DFT results

1. Sr16Al24CO48Se3 (space group F-43m): r²SCAN (remark: the magnetic order is undecided) net magnetic moment μ 0.02 μ_B/atom
2. CaCdO2 (space group R-3m): r2SCAN+rVV10 bulk modulus B_0 135 GPa
3. FeGa (space group P6/mmm), (20-21) slab: r²SCAN surface formation energy 1.72 J/m²
4. HfZr3O8 (space group P1): r²SCAN bulk modulus B_0 193 GPa
5. Cu7Ti10S20 (space group Cm): r2SCAN+rVV10 net magnetic moment μ 0.00 μ_B/atom
6. beta-BaCu2S2: r²SCAN E_f -1.12 eV per atom
7. RbYZnTe3 (space group Cmcm), (010) surface: r²SCAN surface formation energy 0.21 J/m²
8. ScTi2Sn (space group Cmcm): r²SCAN E_f -0.44 eV per atom
9. Ir3Se8 (space group R-3): RPBE DFT-RPBE adsorption energy E_ads of H -0.74 eV
10. Y3Cu2Al7 (space group R-3m), (0001) slab: r²SCAN WF 3.14 eV
11. Pr2Pd2O7 (space group Fd-3m): r²SCAN (remark: 4f moments left out) net magnetic moment μ 0.00 μ_B/atom
12. alpha-NaFeO2-type KBiS2, (10-14) slab: r2SCAN+rVV10 E_vac − E_VBM 4.77 eV